Simulation summary

formula & space group & case & theory & work function [eV] \\
\hline
(100) C15b Laves phase Ni$_4$MgCa surface & - & top layer half a layer of Ni, then Ca & r2SCAN meta-GGA & 3.18 \\
(100) B2 RuTa surface & Pm$\bar{3}$m & top layer half a layer of Ru, then Ta & r2SCAN meta-GGA & 4.01 \\
HoZn2 & Imma & (101) surface, ending in 2 Zn over 2 Zn & r2SCAN meta-GGA & 3.75 \\
(111) ZnIrRhTi surface & F$\bar{4}$3m & top layer Ti, then Ir & r2SCAN meta-GGA & 3.30 \\
(111) C15b Ni$_4$MgLa surface & - & top layer Ni, then La & r2SCAN meta-GGA & 3.33 \\
(110) Mn$_6$Mg$_4$RbO$_{15}$ surface & Im$\bar{3}$m & top layer O (out of RbMg$_2$O$_3$), then 2 Mn & r2SCAN meta-GGA & 6.60 \\
(110) Al$_{16}$Pd$_7$Zr$_6$ surface & Fm$\bar{3}$m & top layer half a layer of Al, then 2 Zr & r2SCAN meta-GGA & 4.08 \\
(001) RhBi$_2$CaO$_6$ surface & P2$_1$/c & top layer O, then O and CaRh & r2SCAN meta-GGA & 4.44 \\
(11$\bar{2}$1) Zr$_3$O surface & P6$_3$22 & top layer 3 Zr, then O & r2SCAN meta-GGA & 3.79 \\
(100) NiYC$_2$ surface & Amm2 & top layer NiC$_2$, then Y & r2SCAN meta-GGA & 5.32 \\
(10$\bar{1}$1) GaHf$_2$N surface & R$\bar{3}$m & top layer Ga, then Hf & r2SCAN meta-GGA & 3.91 \\
(10$\bar{1}$1) NiAs-type niobium monosulfide surface & - & top layer half a layer of Nb, then S & r2SCAN meta-GGA & 3.58 \\
(100) In$_8$IrCe$_2$ surface & P4/mmm & top layer 5 In, then Ce$_2$IrIn$_3$ & r2SCAN meta-GGA & 4.26 \\
HoIn3 & Pm-3m & (100) surface, ending in 2 In over HoIn & r2SCAN meta-GGA & 4.22 \\
Y3MnB7 & Cmcm & (010) surface, ending in 2 B over Y & r2SCAN meta-GGA & 3.13 \\
BiSn3Se6 & P21/m & (001) surface, ending in Se over Bi & r2SCAN+rVV10 & 4.50 \\